Ga1 N1 O2 Zn2 [Cmc21]
functional: HSE06 with spin-orbit coupling
spin splitting at the conduction edge in HSE06: 0.000 meV
linear coefficient of the conduction edge's spin splitting in HSE06: 0.00 eV Å
share of Rashba's pattern in the conduction edge's spins in HSE06: 0.00 %
valley splitting of the valence edge in HSE06: 0.000 meV
excess of the least direct gap over the band gap with spin-orbit coupling in HSE06: 0.00 eV

GaAlN2 [P3m1]
functional: HSE06
calculated least direct gap: 4.25 eV

ordered InAs0.75P0.25 [P-43m]
functional: HSE06
calculated least direct gap: 0.66 eV
calculated band gap with spin-orbit coupling: 0.55 eV

Al1 Ba1 Ge1 H1 [P3m1]
functional: r2SCAN
net magnetic moment: 0.00 μB per atom

Al1 I4 Tl1 (011) [P21/c]
functional: HSE06, as a correction to r²SCAN+rVV10
remark: about 0.3 eV less on a face of like energy
ionisation energy by HSE06: 7.00 eV
electron affinity by HSE06: 2.73 eV

Ca2 N2 Zn1 [I4/mmm]
functional: r2SCAN
density: 3.61 g/cm³
energy above competing phases: -120 meV/atom
cohesive energy: 3.91 eV/atom

Ir2 Nd5 Pb1 [I4/mcm]
functional: r2SCAN
volume: 28.2 Å³ per atom

Al3 Ru1 Sc2 (20-21) [P63/mmc]
functional: PBEsol
surface energy: 1.77 J/m²